Computed values

Compound; Symmetry; Method; Bulk elastic modulus [GPa]; lab value
MnFe4CoRh2; P4/mmm; DFT-r2SCAN; 190; -
PbHfO4; #30; DFT-r2SCAN; 154; -
ZrAl3; #123; DFT-r2SCAN; 110; -
delta-TaN; -; DFT-r2SCAN; 354; TaN (phase not stated): bulk modulus = 288 GPa
W6RuC7; #174; DFT-r2SCAN; 396; -
inverse perovskite Ca3SnO; -; DFT-r2SCAN; 60; -
V3CoB4; #25; DFT-r2SCAN; 276; -
Tl3Sr2YO8; P21/m; DFT-r2SCAN; 116; -
V3Cr; #166; DFT-r2SCAN; 149; -
Zr3Ti3BeGe2; #189; DFT-PBEsol; 130; -
Ti3V5C3; #123; DFT-r2SCAN; 193; -
Ta2Cr3Ge; #63; DFT-r2SCAN; 247; -
InGeSbO6; #150; r2SCAN+rVV10; 206; -
MgTa4N3; P-1; DFT-r2SCAN; 247; -
Tl3W4O12; #229; DFT-r2SCAN; 230; -
Ir4BeZn2Ga; #123; DFT-PBEsol; 247; -
Al31SiO48; #146; DFT-r2SCAN; 252; -
L12 TaCo3; -; DFT-r2SCAN; 251; -
TiRh3IrAl; #123; DFT-r2SCAN; 251; -
beta-CoAl; -; DFT-r2SCAN; 177; bulk modulus = 162 GPa (CsCl type)
NdMg2Si2; #123; DFT-r2SCAN; 72; -
In3Hf4O12; #146; DFT-r2SCAN; 194; -
Ta2Si; #180; DFT-r2SCAN; 230; -
Al2Si3C4O; #4; r2SCAN+rVV10; 198; -
Ti14Sn2O3; #12; DFT-r2SCAN; 140; -
TmNi2RuBe2; #65; DFT-r2SCAN; 160; -
GaAl3P4; P-43m; DFT-r2SCAN; 90; -
AlTaO4; P2/c; DFT-r2SCAN; 231; -
beta-ZrSi; #63; DFT-PBEsol; 153; -
CaIn2; P63/mmc; DFT-r2SCAN; 45; -
Ca8TeS7; #225; DFT-r2SCAN; 57; -
Pd3In7; #229; DFT-r2SCAN; 86; -